## H2ILuO5 (space group P1, No. 1)
r2SCAN+rVV10 results
ρ_calc: 6.04 g/cm³
energy above the lowest-energy combination of other phases: 31 meV atom⁻¹
E_coh per atom: 4.37 eV atom⁻¹

## Al3As4In (space group P-43m, No. 215)
GW (G0W0@r2SCAN) results
theoretical E_gap: 2.43 eV

## Th2PdC2 (space group I4/mmm)
r²SCAN results
formation enthalpy: -0.57 eV atom⁻¹

## mitrofanovite Pt3Te4
r2SCAN+rVV10, from the Fermi surface results
mean intraband plasma frequency: 4.47 eV

## ScNb3O6 (space group P6322)
r²SCAN results
static dielectric constant κ: 15.0

## MgRuSn (space group P4/nmm, No. 129)
a learned potential, Reuss's bound at 300 K, on a structure that the potential relaxed and DFT didn't results
MLIP-predicted bulk modulus (Reuss average) at 300 K: 80 GPa

## Pb2TeI2 (space group P-3m1), carriers: electrons
PBEsol, with HSE06's band energies results
acoustic phonon contribution to electron resistivity (to the nearest 5%): 0.0 %
electron density-of-states effective mass (HSE06): 0.29 m_0

## CaNi2PSi (space group I4mm, No. 107)
r²SCAN results
formation enthalpy: -0.81 eV atom⁻¹